Ga₇SeN₈ [Cm, monoclinic], middle pair by PBEsol → calculated widest gap near the Fermi level 1.167 eV, calculated gap between filled and empty levels 1.167 eV